First-principles data

r2SCAN gives an O-for-N substitution (site 1 of 8) in scandium indium aluminum nitride (ScInAl$_2$N$_4$) [P3m1] (1 of 32 replaced) an a-axis length of 3.303 angstrom, a cell length c of 21.43 angstrom, an average nearest-neighbor distance at the 4-coordinate dopant site of 2.082 angstrom and an atomic volume change ΔΩ/Ω$_0$ of 0.027 %.